| Compound | Space group | Case | Method | Remark | E_vac − E_VBM [eV] |
|---|---|---|---|---|---|
| Sc3Sb3SeS2Te6 | - | ultrathin sheet | r²SCAN | doubtful | 4.21 |
| antifluorite potassium bromoplatinate | - | (111) face, film 18.3 angstroms in thickness | HSE06@PBE | - | 7.03 |
| Pt4S4Te3Se | - | sheet | GGA-PBEsol | doubtful | 6.23 |
| MgTe | P6422 | (10-10) surface, 10.3 Å film | MS2 | - | 5.81 |
| In2Ga3As5 | Cm | (010) surface, 4.1 Å film | GGA-PBEsol | - | 5.17 |
| beta-InSe | P63/mmc | sheet, 2 layers | LDA | - | 5.88 |
| monoclinic gallia | - | (100) face, film 11.9 angstroms in thickness | revPBE | - | 6.88 |
| TaNbAsP | Imm2 | (010) surface, 3.4 Å film | PW91 | - | 4.89 |
| SrSnO2 | - | ultrathin sheet | r²SCAN | doubtful | 1.12 |
| trigonal ordered Cd0.25Hg0.25Zn0.5S | P3m1 | (11-20) face, film 3.9 angstroms in thickness | GGA-PBE | - | 6.10 |
| Bi5SbSeTe8 | Cm | sheet, 2 layers | PBE+D3 | - | 4.91 |
| trigonal HfSSe | P3m1 | ultrathin sheet, 1L | LDA | - | 5.95 |